First-principles data

[LAK] Cd₆S₄TeSe (C2, monoclinic): theoretical bandgap = 0.29 eV